Compound	Symmetry	Functional	CBM effective mass [m_0]
Ag$_2$HgSSiTe$_3$	Cm, No. 8	r2SCAN	0.14